According to HSE06 hybrid DFT, a neutral H interstitial in CoPtNi6 [P-6m2] (24-atom cell) (remark: doubtful: the cells may be in different spin or electronic states, so their differences needn't come from the stated change) has a density of states within about 0.4 eV of the Fermi level of 0.233 states/eV per atom, a spin polarisation near the Fermi level of -17.97 %, a net spin moment of the cell of 24.04 μB and a largest spin moment on one atom of 2.262 μB.
According to TM, SrAgCuGe$_2$ [#22] has a density of states within about 0.4 eV of the Fermi level of 0.338 states/eV per atom.
At the optB88-vdW level, $\mathrm{Sb_{Bi}}$ in Y$_4$Bi$_3$ [#220] (site fraction 1/12) shows a density of states within about 0.4 eV of the Fermi level of 0.926 states/eV per atom.
According to LDA (VWN), TiRh3 [Pm-3m] has a density of states within about 0.4 eV of the Fermi level of 0.928 states/eV per atom.